Computed values

We ran MACE-MPA-0 (machine-learned potential) on YTi2TaO8 in I-4m2 and found that its elastic constant C44 is 8.69 GPa, its Poisson's ratio (Hill average) is 0.409, its longitudinal speed of sound in a polycrystal is 6.635 km/s, its transverse speed of sound in a polycrystal is 2.607 km/s and its elastic Debye temperature is 376.6 K.

When W2RuNi in P4/mmm is calculated with BEEF-vdW, the density of states within about 0.2 eV of the Fermi level is 0.590 states/eV per atom and the mean Fermi velocity is 4.886 10⁵ m/s.

We ran GGA-PBEsol on greenockite (CdS) (+1.5% shear strain between [0001] and [1-100]) and found that its energy relative to the unstrained cell is 0.265 meV/atom and its shear stress is 0.225 GPa.

When PdInO2 in R-3m is calculated with HSE06, the calculated band gap is 0.00 eV.

When GaAl2BN4 in I-42m (at 9 GPa) is calculated with rMS-RPBEl, the calculated smallest direct gap is 3.354 eV.

We ran r²SCAN on BeCd3Te3S in Cm and found that its density is 5.458 g/cm³, its mean distance to the nearest neighbour is 2.431 Å, its lattice constant a is 8.670 Å, its lattice constant b is 8.776 Å, its lattice constant c is 7.397 Å and its β of the conventional cell is 124.6 °.

We ran HISS on CaMnCr4Se8 in F-43m (-0.5% uniaxial strain along [111]) and found that its largest spin moment on one atom is 4.607 μB, its energy relative to the unstrained cell is 0.139 meV/atom and its uniaxial stress, positive in tension is -0.385 GPa.

We ran PET-OMat-S (machine-learned potential) on Ag2ZnSiS4 in Pmn21 (+1% biaxial strain in the (001) plane) and found that its volume is 21.6 Å³/atom.